First-principles data

TPSS run on Cd2YNbO6 (space group Cc) (remark: doubtful: it includes the strain energy of another functional's geometry) finished: formation enthalpy = -2.21 eV atom⁻¹
PBE+U run on CuCo5O8 (space group R-3m) finished: formation enthalpy = -1.29 eV atom⁻¹
LDA run on ordered Sn0.125Ge0.125Si0.75 (space group R3m) finished: formation enthalpy = 0.07 eV atom⁻¹
PBE run on Zr2Si3C5 (space group R3m) finished: formation enthalpy = -0.03 eV atom⁻¹